Simulation summary

## C4H10F4SnS2 (space group P21/c)
r2SCAN+rVV10+SOC results
mean electron effective mass: 2.52 electron masses

## orthorhombic AlHf2Zn (space group No. 47)
r2SCAN results
formation energy: -0.3 eV per atom